DFT results

InAl2AsSb2 (No. 156) by HSE → calculated band gap E_g 0.4 eV
Pd4Si (palladium silicide) (No. 65) by r²SCAN → λ 0.178, average distance an electron travels between collisions at 300 K 17.74 nm